DFT results

We ran DFT (r2SCAN) on MgN<sub>2</sub>Ti (I4<sub>1</sub>/amd, No. 141) (without spin polarization) and found that its energy of formation is -1.53 eV/atom.

We ran hybrid DFT (HSE06) on KLiSO4 (R3) and found that its net moment is 0.00 μB/atom.

When MoPt<sub>3</sub> (Pmmm, No. 47) is calculated with DFT (r2SCAN), the net moment is 0.00 μB/atom.

When scheelite zirconium germanate is calculated with r2SCAN+rVV10, the energy of formation is -2.88 eV/atom.